First-principles data

r2SCAN predicts that an O vacancy with added S near the interface of HfO2/SiO2 on Si0.75Ge0.25(001) strained to Si (interface 1: top Si0.75Ge0.25(001) face/a-SiO2, site 0.1 Å into the SiO2) (remark: one site in one model; not checked against measurements) has a dissociation energy for release of a free S atom, defect charge q = 0 in both initial and final states of 3.86 eV, an energy released on binding a free S atom when EF lies at the top of the Si0.75Ge0.25 valence band of 3.86 eV, a S binding energy relative to the gas-phase atom (positive when bound, EF midway between the VBM and CBM of Si0.75Ge0.25) of 3.86 eV and a binding energy with respect to free atomic sulfur for a Fermi level at the Si0.75Ge0.25 conduction-band edge (positive means favourable) of 3.86 eV.